Simulation summary

When a loss peak (mostly the Si-H stretch of SiH bonded to three Si) in the infrared difference spectrum (after less before, reacting groups only, field normal to the surface, 20 cm-1 line width) of the step Si-H* + CoCp2 → Si-C5H5* + CoH(C5H5) on H-saturated Si(100)-2×1 (two H per dimer, one on each Si) (1.2 nm² per periodic cell) is calculated with r2SCAN+rVV10 (remark: the product may have lower forms), the band position (harmonic approximation) is 2158 cm-1. We ran r2SCAN on r2SCAN+rVV10 geometries on a surface N atom (bonded to 2 Si, and to O of the adsorbate; 2.5 Å below the adsorbate-free surface's top heavy atom) beside adsorbed atomic O on β-Si3N4(10-10) surface with 4.5 NH2 and 4.5 NH groups per nm² (coverage 0.76 × 10¹⁴ cm⁻²) (remark: at best metastable, as a reacted form is lower; a bond of the surface opens) and found that its atoms-in-molecules (AIM) charge on N in the ground state is -1.38 e and its Bader charge on N in the core-hole state, including the charge of the hole is -1.09 e. We ran r2SCAN on a neutral Sc vacancy in ScAl (space group Pm-3m) (rich limits set by the pure elements or spontaneous vacancies, ignoring other compounds) (remark: not checked against measurements) and found that its formation energy in the Sc-rich limit is 1.25 eV and its formation energy in the Al-rich limit is 0.26 eV. We ran LAK with a full core hole on r2SCAN geometries on the mean spectrum of 8 random O atoms in amorphous In-Zn-O with In:Zn = 1:5 (defect-free, melt-quenched sample 2, broadened by 1 eV, energy scale aligned to the experimental peak of ZnO) (remark: such values missed their lab check; a learned potential made the glass) and found that its E_onset (O K-edge, σ = 0.25 Mb) is 531.70 eV, its centre of gravity of the oxygen K-edge X-ray absorption spectrum over 528–548 eV is 538.53 eV, its O K-edge XAS peak position (1st of 2 peaks) is 534.4 eV and its energy of the 2nd of 2 maxima in the oxygen K-edge X-ray absorption spectrum is 536.9 eV. We ran LAK on r2SCAN geometries on an O atom (neighbours Ga at 1.99 Å (which has 6 O), Ga at 2.01 Å (4 O), Zn at 2.08 Å (4 O), Ga at 2.17 Å (5 O); 2.62 Å from the defect) at an O vacancy (charge +1; the missing O was bonded to 2 Ga and 1 Zn; nearest metals Ga at 1.7 Å, Ga at 1.8 Å, Zn at 2.1 Å, Zn at 3.1 Å and Ga at 3.3 Å) in amorphous Ga-Zn-O with Ga:Zn = 2:1 (remark: a learned potential made the glass; this form is never the stable one in HSE06) and found that its s-orbital spin population in the atom's PAW sphere is 0.010 electrons and its p-electron spin moment of the atom within its PAW sphere is 0.095 electrons. When gaseous LaCl3(py)⁻ (doublet, anion of: trichloro(pyridine)lanthanum) is calculated with ωB97X-D3(BJ), the E_ZPE is 2.439 eV. When Ru(dmbd)(CO)3 adsorbed on Ru(10-15) (dmbd: 2,3-dimethylbutadiene) is calculated with rev-vdW-DF2, the adsorption zero-point energy difference, adsorbed minus free state is -0.09 eV, the Bader charge on the adsorbate (net) is -1.15 e and the work function shift on adsorption at 1 adsorbate per 1.69 nm² is -0.32 eV. When an In atom (bonded to 6 O; to 5 O without the defect; 3.99 Å from the defect) at interstitial H (charge -1; as H on metal; nearest metals In at 1.8 Å, In at 2.0 Å, Ga at 2.4 Å, Ga at 3.3 Å and Ga at 3.6 Å) in amorphous In-Ga oxide (In:Ga = 2:1) is calculated with r2SCAN (remark: not checked against measurements; a learned potential made the glass; usually not the lowest form at this charge; without the cell's charged background, about 0.2 eV higher per unit of positive charge; with the core hole its sign may differ), the In 1s binding energy shift in the initial-state approximation, relative to the In mean in the pristine film is 0.27 eV and the defect-induced initial-state shift in the In 1s binding energy of the same atom is -0.13 eV. When the reaction SiH3CH3* → CH3* + SiH3* on Si-terminated PtSi(011) (axes b < a < c) precovered with 3.8 CH3 per nm² (slab cell with a surface area of 1.58 nm²) is calculated with RPBE//rev-vdW-DF2 (remark: it binds differently on the clean surface), the ΔΔE_TS (covered − clean, each vs. gas phase) is 0.14 eV. When the band of the Mo-O stretch of O bonded to Mo (one mode per cell) at the reacting site after the step MoO2Cl2 → MoO2Cl* + Cl* on bare SnO2(110) in the rutile structure (1.3 nm² per periodic cell) is calculated with rev-vdW-DF2 (remark: such values missed their lab check in r2SCAN+rVV10; the product may have lower forms), the band position (harmonic approximation) is 1010 cm-1. When As_Al in wurtzite AlN (N↑ − N↓ equivalent to 1 μB at q = +1 and 0 μB at q = 0) is calculated with HISS (remark: one charge is never the lowest (negative U); one vibration describes it poorly; such barriers missed their lab check, and real ones can be far lower), the classical barrier for hole capture at charge state 0 (configuration-coordinate diagram) is 1.59 eV and the Eb (Marcus), hole capture, q = 0 is 0.52 eV. When an O atom (bonded to 3 Ga at 1.84 to 1.89 Å) (the higher in coupling of 2 such) in amorphous In-Ga-O with In:Ga = 1:5 (defect-free, melt-quenched sample 8) is calculated with HSE06 on r2SCAN geometries (remark: such values missed their lab check; a learned potential made the glass), the ¹⁷O C_Q is 5.04 MHz.